With harmonic transition-state theory on RPBE//rev-vdW-DF2, we obtain for *CH$_3$C(O)CHC(CH$_2$)O + *O → *CH$_2$C(O)CHC(CH$_2$)O + *OH on Pt(111) (remark: the barrier may be too low, as DFT didn't follow the whole path) a lg(k$_f$/s⁻¹) at 200 °C, site-normalised, unit coverages of 0.2, a lg(k$_f$/s⁻¹) at 300 °C, site-normalised, unit coverages of 2.3, a lg(k$_f$/s⁻¹) at 400 °C, site-normalised, unit coverages of 3.7 and a log10 k$_b$ (s⁻¹ per site, unit coverages) at 300 °C of 5.0.
Calculations on the gas-phase dissociative electron attachment e⁻ + GeCl2(SMe2) → GeCl2⁻ + Me2S with ωB97M-V//ωB97X-D3(BJ) (remark: not checked against measurements) yield a thermochemical threshold at 0 K of -0.64 eV.
Calculations on the reaction CHCOH* → CCOH* + H* on Ru(10-15) with rev-vdW-DF2 yield a breaking C-H bond distance at the TS of 1.57 Å, a magnitude of the TS imaginary frequency with the slab atoms held fixed of 779 cm-1, a net atomic Bader charges summed over the adsorbate in the transition state of -0.68 e and a ZPVE correction to the forward barrier height of -0.10 eV.
With rev-vdW-DF2, we obtain for cyclo[C(CH2)CHCHCHCH] adsorbed on Rh(111) a ΔE$_{ZPE}$ upon adsorption of 0.01 eV, a Bader charge on the adsorbate (net) of -0.18 e, a ΔΦ$_{ads}$ at an area of 1.01 nm² per adsorbate of -0.95 eV and a highest harmonic vibrational frequency of the adsorbate of 3095 cm-1.
With optB88-vdW//rev-vdW-DF2, we obtain for the reaction Ti(N(CH3)2)* + H* → Ti* + HN(CH3)2* on N/Ti-terminated TiN(100) (remark: the same calculation in rev-vdW-DF2 missed its lab check; the saddle is only one stage's, and another may be higher; DFT didn't follow the whole path) an energy barrier measured from the isolated adsorbed reactants of 1.36 eV.
With HSE06 on r2SCAN geometries, we obtain for an O atom (bonded to 3 In and 1 Ga; 3.87 Å from the defect) at an O vacancy holding one H (charge -1; as H on metal; the missing O was bonded to 2 In and 2 Zn; nearest metals Zn at 1.8 Å, In at 2.0 Å, Zn at 2.3 Å, In at 2.7 Å and In at 3.7 Å) in amorphous In-Ga-Zn oxide (In:Ga:Zn = 5:1:6) (remark: such values missed their lab check; a learned potential made the glass; it may ionize in a larger cell; metals trap two of the electrons, and in HSE06 such forms are almost never as stable as charge +1) a ¹⁷O quadrupole coupling constant (C_Q) of -1.79 MHz.
Calculations on tetragonal (P42/nmc) ZrO2 with Ga on 6.25% of the cation sites and Nb on 6.25% of the cation sites (stress-free, one quasi-random Zr28Ga2Nb2O64 cell) with HSE06 on r2SCAN+rVV10 geometries (remark: not checked against measurements) yield a highest occupied level relative to that of the polar Pca2_1 phase, aligned at the anions of -0.07 eV and a conduction-band-minimum shift from the polar Pca21 phase's value, anion-aligned of -0.04 eV.
With HSE, we obtain for a Si dangling bond (backed by three Si, a centre of the Pb family) near the interface of SiO2 on Si(001) under 1.5% biaxial tension (at a depth of 0.9 Å in the Si from interface 1) (remark: one site in one model; shallow levels aren't counted) a thermodynamically stable charge state with the Fermi level at the Si valence band maximum of 0.00 e and a stable charge state at the Si CBM of -1 e.
Calculations on a Zn atom (bonded to 4 O; 2.52 Å from the defect) at interstitial H (charge -1; as H on metal; nearest metals Ga at 1.6 Å, Zn at 2.5 Å, Zn at 2.8 Å, Ga at 3.1 Å and Ga at 3.2 Å) in a-InGaZnO$_4$ (cooling rate 270 K/ps) with r²SCAN (remark: such values missed their lab check; a learned potential made the glass; usually not the lowest form at this charge) yield a zinc-67 quadrupolar coupling C_Q of 26.7 MHz and an EFG asymmetry parameter η of 0.12.
With DFT-LDA, we obtain for P42/nmc tetragonal Hf$_{0.5}$Zr$_{0.5}$O$_2$, La on 12.5% of cation sites, compensating O vacancies on 3.12% of O sites (epitaxially strained to the (111) plane of the polar phase at +2% biaxial strain, in its own lowest-energy orientation, single Hf$_{14}$Zr$_{14}$La$_4$O$_{62}$ SQS) (remark: not checked against measurements; the tetragonal cell is distorted, and is tetragonal only on average) an orientationally averaged ε$_∞$ of 5.23.
With r2SCAN+rVV10, we obtain for a Si dangling bond (backed by three Si) near the interface of HfO2 on Si(001) (0.6 Å into the Si from interface 1, the upper (001) face of Si against HfO2, total charge 0, reaction: Si• + H2O → Si-OH + H) (remark: one path at one site in one model; the released atom ends up bonded, not free; an end point may not be fully relaxed; not checked against measurements) an IS energy referenced to the separated reactants, neutral dangling bond and gas-phase H$_2$O of -0.48 eV and a final-state energy on the reaction path, measured from the unreacted neutral dangling bond and isolated H$_2$O of -0.20 eV.
With PBE0-D3(BJ)/SMD//B3LYP-D4, we obtain for aqueous-phase scission of the gallium–phosphorus bond in Ga(OH)$_2$(H$_2$O)-PH$_2$ (a molecular model for GaP) by HCl (via initial addition of the incoming ligand to the metal, 1 M etchant as a preformed complex, 3 added explicit waters) (remark: this method missed its lab check; the metal has fewer neighbors than in many solids, so may react far more easily than its film; the metal may hold too few waters; ωB97M-V's barriers on metals are below measured ones) a maximum Gibbs energy rise from the reactants or any minimum to a later transition state at 25 °C of 60.9 kJ/mol and a base-10 logarithm of the per-bond Eyring rate in s⁻¹ at 25 °C and a pre-associated etchant concentration of 1 mol L⁻¹ of 2.1.
Calculations on the point defect N$_{i}$ in wurtzite CdSe (space group No. 186) with DD-RSH-CAM (remark: a lower state may be missing; a charge may not be stable; this method missed its lab check) yield a maximum stable charge state of 2 e and a minimum stable charge q$_{min}$ of -1 e.
With r2SCAN+rVV10, we obtain for In2 cluster on defective freestanding 1L-MoS$_2$, with 1 of every 16 top-face S atoms missing (most stable of the structures adsorbed flat) (remark: the flat form isn't level) a d$_{min}$(In-In) in the cluster of 3.08 Å, a shortest adsorbate–S(surface) distance of 2.94 Å, an overall charge state of the cluster from Bader charge analysis of 0.89 e, a total Hirshfeld spin moment of the cluster of 0.2 Bohr magnetons and an E$_{adh}$ (vs. isolated cluster at its as-adsorbed geometry, positive if bound) of 3.53 eV.
Calculations on the decomposition of the PH adsorbate to H and P adatoms on mixed Ni/Si-terminated NiSi(111) with rev-vdW-DF2 yield a breaking P-H bond distance at the TS of 2.04 Å, a magnitude of the TS imaginary frequency with the slab atoms held fixed of 485 cm-1, a net atomic Bader charges summed over the adsorbate in the transition state of -0.83 e and a ZPVE correction to the forward barrier height of -0.09 eV.
With DD-PBE0, we obtain for fluorine interstitial defect in amorphous In-Ga-Zn oxide of metal composition In:Ga:Zn = 1:3:2 (fluoride site at q = -1, bond lengths F–Ga 2.01 Å and F–Zn 2.10 Å, E$_F$ at the CBM, referenced to ½F$_2$) (remark: a learned potential made the glass; not checked against measurements; one site in one model) a formation energy of the defect in the -1 charge state of -3.63 eV.
With r²SCAN, we obtain for an O atom (bonded to 4 In; 2.87 Å from the defect) at an O vacancy (charge 0; the missing O was bonded to 4 In; nearest metals In at 1.8 Å, In at 2.2 Å, In at 2.3 Å, In at 2.4 Å and Ga at 3.6 Å) in non-crystalline In-Ga oxide of metal composition In:Ga = 3:1 (remark: such values missed their lab check; a learned potential made the glass) a ¹⁷O quadrupole coupling constant (C_Q) of 3.00 MHz and an EFG asymmetry parameter η of 0.34.
With r²SCAN, we obtain for S substituting for Ni at the coincidence interface of Pnma NiSi(010) with Ta-terminated WC-type TaN(0001) (one solute atom per 1.42 nm², matched at 5:19 surface cells, rotated by 7.4°, TaN strained by 3.5% and -3%) (remark: not checked against measurements; an idealized interface, with no sites tried inside the TaN; the host has moments that may be an artifact; the conductor would break within itself first) a bulk-to-surface segregation energy (substitutional in NiSi to the TaN fracture face, negative when the surface is preferred) of -6.51 eV.
With HSE06 on r2SCAN+rVV10 geometries, we obtain for a vacuum-separated Hf$_{0.5}$Zr$_{0.5}$O$_2$ (001) slab containing 4 cation layers and constructed from the monoclinic structure (space group P21/c) (alternating Hf/Zr layers, 2 substitution(s) of 2 F for one O per 27 Å² cell on each side) (remark: not checked against measurements) a surface energy γ (mean of both faces, relative to the crystal and free HF and H2O at 0 K) of -0.98 J/m^2, a relative energy ΔE with the bulk m-phase (P21/c) and isolated HF and H$_2$O at 0 K as reference states of -408.7 meV per cation, an E(parent bulk) − E(monoclinic P21/c bulk) of 0.1 meV per cation, a total-energy change per oxygen atom of the bare film replaced by 2 F, with uptake of HF and release of H$_2$O (exothermic if negative) of -2.075 eV, an absolute electrostatic potential energy difference between the vacuum regions on either side of the slab of 0.03 eV and a Δ(E$_{vac}$ − E$_{VBM}$) relative to the bare film (bulk VBM, mean of the two faces) of 1.86 eV.
Calculations on a 3C-SiC crystal (F-43m) with 3.0×10²¹ tin atoms per cubic centimeter incorporated on 6.25% of its silicon sites (neutral dopants in a periodic supercell, undoped r2SCAN lattice parameters, without SOC) with LAK on r2SCAN geometries (remark: not checked against measurements) yield a ΔE$_V$ on doping (host-core aligned) of 0.036 eV, a valence-band-edge spectral weight after doping of 90 %, a tin character of the valence band edge of 5.5 %, an energy shift of the bottom of the conduction band on doping, with the cores of the host atoms lined up of 0.001 eV, a spectral weight retained by the conduction band edge of 96 % and a projection of the CBM state onto Sn of 8.3 %.
Calculations on a surface O atom (bonded to H and Si, and to Zr of the adsorbate; 0.2 Å above the adsorbate-free surface's top heavy atom) beside intact adsorbed ZrBr4 on (101)-oriented α-cristobalite SiO$_2$ with a single-silanol surface concentration of 4.9 × 10¹⁴ cm⁻² (coverage 0.61 × 10¹⁴ cm⁻²) with r2SCAN ΔSCF on r2SCAN+rVV10 geometries (remark: its lab check passed, but had no case like this) yield an O 1s BE (vs. E$_{vac}$ of the adsorbate-free surface, one-point calibration to experiment) of 539.83 eV, a ΔBE(O 1s) vs. the substrate peak of 1.86 eV, an O 1s initial-state shift vs. the substrate line of 1.73 eV and a screening component of the substrate-referenced oxygen 1s binding-energy shift of 0.13 eV.
Calculations on the reaction SiH3CH3(g) → SiH3* + CH3* (dissociative adsorption) at the two atoms of one dimer (bare Si and bare Si) on H/Si(001)-(2×1), H-covered everywhere but the reaction site (periodic surface cell, 2.36 nm²) with transition-state theory on r2SCAN+rVV10 (remark: this method missed its lab check on barriers) yield a decadic logarithm of the rate per available site in 1/s, from the gas phase over the barrier, at 1 Torr and 400 °C of -4.2, a decadic logarithm of the rate per available site in 1/s, from the gas phase over the barrier, at 1 Torr and 600 °C of -2.7, a decadic logarithm of the rate per available site in 1/s, from the gas phase over the barrier, at 1 Torr and 800 °C of -1.7, a decadic logarithm of the rate per available site in 1/s, from the gas phase over the barrier, at 1 Torr and 1000 °C of -1.0, a log10 k (s⁻¹) for barrier crossing from the adsorbed state, 400 °C of 3.3 and a log10 k (s⁻¹) for barrier crossing from the adsorbed state, 600 °C of 5.4.
Calculations on dissociative ionization of gaseous Co(SiCl$_3$)(CO)$_3$ to Co(CO)$_3$⁺ + SiCl$_3$ + 2e⁻ by electron impact with r2SCAN-D4//ωB97X-D3(BJ) (remark: not checked against measurements; the double hybrid and the other functionals disagree) yield a thermochemical threshold at 0 K of 10.23 eV.
Calculations on an O atom (bonded to 1 In, 1 Ga and 2 Zn; 3.34 Å from the defect) at interstitial H (charge +1; as a hydroxyl; nearest metals In at 2.6 Å, In at 2.8 Å, Ga at 2.8 Å, In at 2.9 Å and Ga at 3.1 Å) in In-Ga-Zn oxide (amorphous, 2:1:1 metal atomic ratio) with r²SCAN (remark: such values missed their lab check; a learned potential made the glass) yield a ¹⁷O quadrupole coupling constant (C_Q) of -1.78 MHz and an EFG asymmetry parameter η of 0.89.